DFT results

ScGaBi2O6 (R3)
functional: r2SCANh
remark: doubtful: it includes the strain energy of another functional's geometry
mixing energy relative to ScBiO₃ and GaBiO₃ in the R3c structure: 1.536 meV/atom